We ran WC on ZrNb2TaSi8 (C222, No. 21) (remark: doubtful: it includes the strain energy of another functional's geometry) and found that its formation energy is -0.60 eV per atom. We ran r²SCAN on PbSrZr2O6 (Cmmm, No. 65) and found that its formation energy is -3.19 eV per atom.